First-principles data

- β-Si3N4(10-10) with 4.5 NH2 and 4.5 NH per nm², C atom (bonded to 3 H and Al; C-Al 1.96 Å) of intact adsorbed AlMe2Cl, coverage 0.76 per nm²: r2SCAN+rVV10 smallest bonded C–H distance 1.09 Å, d_max(C–H) 1.10 Å, height along the surface normal, measured from the adsorbate-free slab's topmost heavy atom 3.1 Å
- amorphous InGaZnO4 with 6.9 OH per nm², C atom (in C4H12N2Zr; bonded to 3 H and N; one of 4 alike) of the adsorbed product of the step O-H* + O-Zr(NMe2)3* → (O)2Zr(NMe2)2* + HNMe2 (earlier: Zr(NMe2)4 binds at O-H and loses NMe2 as HNMe2), coverage 0.86 per nm²: r2SCAN+rVV10 (remark: one small patch, and a learned potential made the glass; the surface is metastable, as it has a lower form; the product may have lower forms) smallest bonded C–H distance 1.09 Å, d_max(C–H) 1.10 Å, d(C–N) 1.45 Å, height along the surface normal, measured from the adsorbate-free slab's topmost heavy atom 1.5 Å
- adsorbate-free Cu(111), C atom (bonded to 3 H and N; one of 4 alike) of intact adsorbed Zr(NEtMe)4, areal coverage of 0.67 per square nanometer: r2SCAN+rVV10 smallest bonded C–H distance 1.09 Å, d_max(C–H) 1.10 Å, d(C–N) 1.46 Å, height along the surface normal, measured from the adsorbate-free slab's topmost heavy atom 2.8 Å
- clean MgO(100) surface, C atom (in a molecule with no bond to the surface; bonded to 3 H and C; one of 2 alike) of intact adsorbed Ru(EtCp)2, areal coverage of 0.71 per square nanometer: r2SCAN+rVV10 smallest bonded C–H distance 1.09 Å, d_max(C–H) 1.10 Å, carbon–carbon bond length 1.52 Å, height along the surface normal, measured from the adsorbate-free slab's topmost heavy atom 3.1 Å
- adsorbate-free W(110), C atom (in CH3; bonded to 3 H, and to 3 W of the surface; one of 3 alike) of the adsorbed product of the step AlMe* → Al* + Me* (earlier: AlMe3 monomer dissociates at its bond to Me, then the fragment gives Me to the face), areal coverage of 0.88 per square nanometer: r2SCAN+rVV10 (remark: the product may have lower forms) smallest bonded C–H distance 1.11 Å, d_max(C–H) 1.12 Å, min. C-W bond length (to surface) 2.28 Å, longest C–W(surf) bond length 2.44 Å, height along the surface normal, measured from the adsorbate-free slab's topmost heavy atom 1.7 Å
- adsorbate-free Ru(0001), C atom (bonded to 3 H and Zn; one of 2 alike) of intact adsorbed ZnMe2, areal coverage of 0.99 per square nanometer: r2SCAN+rVV10 (remark: at best metastable, as a reacted form is lower) smallest bonded C–H distance 1.09 Å, d_max(C–H) 1.10 Å, d(C–Zn) 1.98 Å, height along the surface normal, measured from the adsorbate-free slab's topmost heavy atom 2.7 Å
- amorphous SiO2 with 4.1 OH groups/nm², C atom (in C2H5OSb; bonded to 2 H, O and C) of the adsorbed product of the step O-H* + O-Sb(OEt)2* → (O)2Sb(OEt)* + EtOH (earlier: Sb(OEt)3 binds at O-H and loses OEt as EtOH), areal coverage of 0.69 per square nanometer: r2SCAN+rVV10 (remark: one small patch, and a learned potential made the glass; the surface is metastable, as it has a lower form; the product may have lower forms) smallest bonded C–H distance 1.09 Å, d_max(C–H) 1.10 Å, d(C–O) 1.44 Å, carbon–carbon bond length 1.51 Å, height along the surface normal, measured from the adsorbate-free slab's topmost heavy atom 2.2 Å
- fluorinated wurtzite ZnO(10-10), with 11.9 F per nm², C atom (in C2H6Al; bonded to 3 H and Al, and to Zn of the surface) of reacted AlMe2Cl (split into C2H6Al (on F, O and Zn) and Cl (on Zn)), coverage 0.75 per nm²: r2SCAN+rVV10 (remark: the surface is metastable, as it has a lower form; other products may be lower) smallest bonded C–H distance 1.09 Å, d_max(C–H) 1.10 Å, d(C–Al) 2.09 Å, d(C–Zn_surf) 2.15 Å, height along the surface normal, measured from the adsorbate-free slab's topmost heavy atom 0.2 Å
- clean AlN(10-10) surface, C atom (in C2H6N; bonded to 3 H and N; one of 2 alike) of reacted Ta(NMe2)5 (split into C8H24N4Ta (on Al and N) and C2H6N (on Al)), areal coverage of 0.59 per square nanometer: r2SCAN+rVV10 (remark: other products may be lower) smallest bonded C–H distance 1.09 Å, d_max(C–H) 1.10 Å, d(C–N) 1.47 Å, height along the surface normal, measured from the adsorbate-free slab's topmost heavy atom 2.4 Å
- adsorbate-free Mo(110), C atom (bonded to 2 H, C and Si) of intact adsorbed (3-aminopropyl)triethoxysilane, areal coverage of 0.65 per square nanometer: r2SCAN+rVV10 smallest bonded C–H distance 1.10 Å, d_max(C–H) 1.13 Å, carbon–carbon bond length 1.54 Å, d(C–Si) 1.87 Å, height along the surface normal, measured from the adsorbate-free slab's topmost heavy atom 2.9 Å
- clean TiN(100) surface, C atom (bonded to 3 H and N) of intact adsorbed HNEtMe, areal coverage of 0.86 per square nanometer: r2SCAN+rVV10 smallest bonded C–H distance 1.09 Å, d_max(C–H) 1.10 Å, d(C–N) 1.47 Å, height along the surface normal, measured from the adsorbate-free slab's topmost heavy atom 3.0 Å
- Ir(111), with a quarter layer of O in fcc hollows (2×2), C atom (bonded to 3 H and N; C-N 1.48 Å; one of 2 alike) of intact adsorbed AlH3(NMe3), coverage 0.98 per nm²: r2SCAN+rVV10 (remark: at best metastable, as a reacted form is lower) smallest bonded C–H distance 1.09 Å, d_max(C–H) 1.10 Å, height along the surface normal, measured from the adsorbate-free slab's topmost heavy atom 2.8 Å